A C atom (in C4H12NOSi; bonded to 3 H and Si) of the adsorbed product of the step O-SiMe2(NMe2)* + N2O → O-SiMe(NMe2)(OMe)* + N2 (earlier: SiMe2(NMe2)2 binds at O-H and loses NMe2 as HNMe2) on α-cristobalite SiO2(101) with 4.9 single silanols per nm² (coverage 0.61 per nm²) was studied in r2SCAN ΔSCF on r2SCAN+rVV10 geometries (remark: its lab check passed, but had no case like this; the product may have lower forms), where its binding energy Eb of the carbon 1s level with respect to the vacuum level of the surface without adsorbates (calibrated to one measured line) equals 290.39 eV.